DFT results

1. potassium copper oxide (KCuO) (space group I4/mmm, tetragonal), +3% (001) biaxial strain: HSE06 wavenumber of the lowest-lying optical phonon at the Brillouin zone centre (negative if imaginary) 64.90 1/cm
2. In3AsS2 (space group Immm), on the lattice of Sc3AsS2: r²SCAN wavenumber of the lowest-lying optical phonon at the Brillouin zone centre (negative if imaginary) 78.39 1/cm